Compound & Case & Theory & Remark & Energy barrier for permeation from the gas phase to the highest saddle point on the most favourable path through the glass [eV] & Diffusion barrier (highest point on the lowest-barrier path through the glass, relative to the lowest-energy site) [eV] \\
\hline
SiO2 (amorphous, densified) & one CO2 molecule, at the limiting constriction of one model cell, a ring with 10 Si and 10 O, centered 1.97 Å from the closest atom of the gas-free glass, tightest contact O–O at 2.47 Å & PBE0-D3(BJ) on r2SCAN+rVV10 geometries & not checked against measurements; the glass is a bond-switching model & 1.94 & 2.12 \\
porous organosilicate glass (SiCOH) with a CH3:Si ratio of 2:3 (Si27C18O45H54 model) & one CO molecule, single-cell bottleneck, center-to-nearest-atom distance 2.83 Å in the pristine glass, closest approach 2.77 Å between C and H & r2SCAN on r2SCAN+rVV10 geometries & not checked against measurements; the glass is a bond-switching model; the top is approximate, as no saddle converged & -0.03 & 0.09 \\